Simulation summary

At the PET-OMat-S (machine-learned potential) level, Ca$_2$Rh in I4/mcm, tetragonal shows a formation energy from the elements of -0.3 eV per atom.
According to HSE06, Li2SiSe3 in Imm2 has a calculated E$_g$ of 1.8 eV.